Calculated properties

## rhombohedral CdPbBi₂ (space group R3̄m, #166)
PBE results
formation energy: 0.10 eV per atom

## inverse spinel dimagnesium titanate (space group Imma, #74)
r2SCAN results
formation energy: -3.14 eV per atom
experiment: Mg2TiO4 (Fd-3m): formation enthalpy = -2164 kJ/mol (298 K)

## hexagonal Lu₃NiGa₅ (space group P6̄2m, #189)
r2SCAN results
formation energy: -0.71 eV per atom

## PtCu7 (space group Fm-3m)
r²SCAN+rVV10 results
formation energy: -0.08 eV per atom

## 15R-zinc monosulfide
r2SCAN results
formation energy: -0.98 eV per atom
experiment: ZnS (phase not stated): formation enthalpy = -201 kJ/mol (298 K)

## monoclinic Sr₃As₁₂P₂ (space group P2₁/c, #14)
r²SCAN+rVV10 results
formation energy: -0.50 eV per atom

## tetragonal TiMo₂ (space group I4/mmm, #139)
BEEF-vdW results
formation energy: -0.15 eV per atom

## cubic Ti₆IrSb (space group Pm3̄, #200)
r2SCAN results
formation energy: -0.51 eV per atom

## triclinic Ga₄P₄Se₃S₁₃ (space group P1, #1)
r²SCAN+rVV10 results
formation energy: -0.48 eV per atom

## tetragonal La₂ZnAs₄ (space group P4̄m2, #115)
r²SCAN+rVV10 results
formation energy: -1.09 eV per atom

## PbOsO3 (space group P-1)
r2SCAN results
formation energy: -1.08 eV per atom

## rhombohedral Bi₂ScAlO₆ (space group R3, #146)
r2SCAN results
formation energy: -2.40 eV per atom

## Na3Li2Bi4 (space group I4/mmm)
r²SCAN+rVV10 results
formation energy: -0.42 eV per atom

## tetragonal RbAlH₂F₂ (space group P4/mmm, #123)
r²SCAN+rVV10 results
formation energy: -1.95 eV per atom

## monoclinic CsCuI₄ (space group Cm, #8)
r²SCAN+rVV10 results
formation energy: -0.57 eV per atom

## tetragonal Rh₂NbSn (space group I4/mmm, #139)
r2SCAN results
formation energy: -0.50 eV per atom

## TaWSe (space group P4/nmm)
r2SCAN results
formation energy: -0.33 eV per atom

## monoclinic LuCuSeS (space group P2₁/m, #11), spin polarization neglected
r²SCAN+D4 results
formation energy: -1.45 eV per atom

## BaLaAgTe3 (space group Cmcm)
r2SCAN results
formation energy: -1.57 eV per atom

## tetragonal CuSi₅P₂ (space group P4̄m2, #115)
r2SCAN results
formation energy: -0.07 eV per atom

## orthorhombic BaAg₂SiSe₄ (space group I222, #23)
r²SCAN+rVV10 results
formation energy: -0.92 eV per atom

## tetragonal Ba₂ZnF₆ (space group I4/m, #87)
HSE06 results
formation energy: -3.46 eV per atom

## monoclinic LiSrWN₃ (space group Cc, #9)
r2SCAN results
formation energy: -0.96 eV per atom

## triclinic Ca₄TiN₄ (space group P1̄, #2)
r2SCAN results
formation energy: -1.35 eV per atom